Simulation summary

* monoclinic HfSnSiO<sub>6</sub> in P2, #3: DFT-PBEsol (remark: doubtful: the cell and its end members may not have kept one structure) energy of mixing ΔE<sub>mix</sub> (reference states: SnSi<sub>2</sub>O<sub>6</sub> and SnHf<sub>2</sub>O<sub>6</sub>, both in space group C222) -2.212 meV per atom